DFT results

At₄MgSn (C2/m) | PET-MAD-S 1.6+D3(BJ) (machine-learned potential) (remark: without LO-TO splitting) | maximum zone-center phonon frequency (no LO-TO splitting) 198 cm⁻¹
AsCsZn (C2/m) | PET-OMat-S (machine-learned potential) (remark: without LO-TO splitting) | maximum zone-center phonon frequency (no LO-TO splitting) 236 cm⁻¹
AgAlZr (Cmcm) | DFT-PBEsol (remark: without LO-TO splitting) | maximum zone-center phonon frequency (no LO-TO splitting) 409 cm⁻¹
Nb₂TiV (F4̄3m) | DFT-PBEsol (remark: without LO-TO splitting) | maximum zone-center phonon frequency (no LO-TO splitting) 230 cm⁻¹
Co₂Ni₂Pt (C2/m) | EAM (force field) (remark: without LO-TO splitting) | maximum zone-center phonon frequency (no LO-TO splitting) 282 cm⁻¹
AuCu₂Zn (I4̄m2) | DFT-PBEsol (remark: without LO-TO splitting) | maximum zone-center phonon frequency (no LO-TO splitting) 205 cm⁻¹
N₃Sc₂Y (Cmcm) | DFT-PBEsol (remark: without LO-TO splitting) | maximum zone-center phonon frequency (no LO-TO splitting) 610 cm⁻¹
Cu₂HfSi₂ (I4/mmm) | PET-MAD-S 1.6 (machine-learned potential) (remark: without LO-TO splitting) | maximum zone-center phonon frequency (no LO-TO splitting) 554 cm⁻¹
Al₂GeLa₈ (C2/m) | DFT-PBEsol (remark: without LO-TO splitting) | maximum zone-center phonon frequency (no LO-TO splitting) 234 cm⁻¹
Al₂CaCu₂ (P4/nmm) | DFT-PBEsol (remark: without LO-TO splitting) | maximum zone-center phonon frequency (no LO-TO splitting) 307 cm⁻¹
ZrNiSi2 (Cmcm) | SevenNet-l3i5 (machine-learned potential) (remark: without LO-TO splitting) | maximum zone-center phonon frequency (no LO-TO splitting) 490 cm⁻¹
Hf3Se (I-4) | MACE-MPA-0 (machine-learned potential) (remark: without LO-TO splitting) | maximum zone-center phonon frequency (no LO-TO splitting) 178 cm⁻¹